Computed values

With HSE06, we obtain for Al2In3N4Sb [Cm] a theoretical bandgap of 0.0 eV. Calculations on Bi4SrBaO12 [P2/m] with PBE0@PBE yield a theoretical bandgap of 3.5 eV.